{"formula": "pristine hexagonal-phase La2O3(0001) slab after HBr adsorption at 11.6 per nm²", "case": "1.20 nm² surface cell", "xc": "r2SCAN+rVV10", "remark": "a rebuilt layer, which a real surface needn't reach; from a provisional projection", "mean ICOHP of the intact back bonds to La before the modification (lifted surface O bonded to 1 H of the added atoms) [eV]": -3.50, "mean ICOHP of the intact back bonds to La after the modification (lifted surface O bonded to 1 H of the added atoms) [eV]": -2.81}